DFT results

a-Si3N4 with 4.3 NH2/nm² and 4.3 NH/nm², MoO2Cl2 adsorbed on a full inhibitor layer of hexafluoroacetylacetone (enol) (bound by Hhfac + NH2* → C5HO2F6* + NH3; 1.7 per nm²), 1.16 nm² supercell; r²SCAN+rVV10 (remark: one patch of a glass that a learned potential made; the slab has a lower form); d(Mo_mol···F_inh), shortest: 3.06 angstrom; precursor Mo height above the top non-hydrogen atom of the undisturbed layer: 0.3 angstrom; net Bader charge on the adsorbed molecule: 0.02 e